PtAl4Sn (P4/mmm, No. 123) by r²SCAN -> average volume per atom 19.7 Å3/atom
Au2Pt (Immm, No. 71) by r2SCAN+D3(BJ)-ATM -> average volume per atom 16.6 Å3/atom
cobalt monoaluminide (Pmmn, No. 59) by HSE (remark: doubtful: it relaxed to a cell whose proportions differ from the given one's by over 8%) -> average volume per atom 13.1 Å3/atom
antimony selenide bromide (P2_1/m, No. 11) by HSE06+D3 -> average volume per atom 31.5 Å3/atom
Na2AgCuTe2 (P-6m2) by mBEEF -> formation enthalpy -0.59 eV atom⁻¹
lead disulfide (Pnnm, No. 58) by GGA-PBEsol (remark: doubtful) -> mean high-frequency relative permittivity 11.41, orientationally averaged refractive index in the long-wavelength limit 3.379
tetragonal silicon(IV) sulfide (I-42d, No. 122), (001) in-plane biaxial strain of -1.6% by GGA-PBEsol -> computed Eg (direct) 2.914 eV
ZrGa2Ge (I4/mmm, No. 139) by r2SCAN+rVV10 -> average volume per atom 17.1 Å3/atom
GaBiS2 (P2/c, No. 13) by PET-OMat-S (machine-learned potential) -> average volume per atom 23.3 Å3/atom
V4GePN2 (P-6m2) by r2SCAN+rVV10 -> average volume per atom 11.2 Å3/atom
BaAu3Ga (I4mm, No. 107) by GGA-PBEsol (remark: without LO-TO splitting) -> ω_max(Γ) 193 cm-1
TlKHgTe (F-43m, No. 216) by GGA-PBEsol -> bulk elastic modulus 23 GPa
MoZn2Ga (P4/mmm, No. 123) by PET-OMat-S (machine-learned potential) (remark: without LO-TO splitting) -> ω_max(Γ) 225 cm-1
Sc3Mn2Zn (P4/mmm, No. 123) by HSE (remark: doubtful; without LO-TO splitting) -> ω_max(Γ) 215 cm-1
MgZn4Se3Te2 (R3m) by N12 -> average volume per atom 25.5 Å3/atom
Pd8Zn (I4/mmm, No. 139) by GFN1-xTB (tight binding) -> average volume per atom 15.7 Å3/atom